formula; symmetry; case; functional; remark; result
elemental silicon; Fd-3m; carbon replacing silicon at the Shockley partial of 90° character, Burgers vector 1/6⟨112⟩, line along ⟨110⟩, glide plane (111), core structure: glide set, with the single-period reconstruction, one defect per 15.4 Å of line; HSE06 on r2SCAN geometries; the same calculation in r2SCAN missed its lab check; "binding energy to the dislocation (positive if they attract, Fermi level 0.1 eV above the valence band) 0.97 eV; binding energy to the dislocation (positive if they attract, Fermi level 0.98 eV above the valence band) 0.97 eV"
Si(CF3)⁺ (rearranged) + F + 2e⁻ channel in the electron ionization of gas-phase Si(CF3)F; -; -; r2SCAN-D4//ωB97X-D3(BJ); not checked against measurements; thermochemical threshold energy at 0 K 12.91 eV